Calculated properties

partially Cl-substituted Si(100)-(2×1) with one OH and one H per dimer and all OH on the same side of the row, 0.8 OH nm⁻² exchanged for Cl, removal of one surface atom as SiCl(g), 1.18 nm² cell
functional: r²SCAN+rVV10
remark: not checked against measurements; an upper bound
lowest-energy removal cost among the sites examined, any ligands taken off the surface: 6.20 eV

Cu(111) slab, initially bare, with Br surface coverage of 9.1 atoms per square nanometre, removal of one surface atom as CuBr2(g), 0.66 nm² cell
functional: RPBE//r²SCAN+rVV10
remark: not checked against measurements; a rebuilt layer, which a real surface needn't reach; an upper bound
lowest-energy removal cost among the sites examined, any ligands taken off the surface: -0.70 eV

initially bare Si0.5Ge0.5(100), with buckled dimers (p(2×2)), after adsorbing 16.3 F per nm², removal of one surface atom as GeF4(g), 1.23 nm² cell
functional: HSE06//r²SCAN+rVV10
remark: not checked against measurements; a rebuilt layer, which a real surface needn't reach; an upper bound; one random arrangement of the alloy
lowest-energy removal cost among the sites examined, any ligands taken off the surface: 4.12 eV

Al(110) slab, initially bare, with I surface coverage of 2.2 atoms per square nanometre, removal of one surface atom as Al(g), 0.90 nm² cell
functional: rev-vdW-DF2//r²SCAN+rVV10
remark: not checked against measurements; an upper bound
lowest-energy removal cost among the sites examined, any ligands taken off the surface: 3.52 eV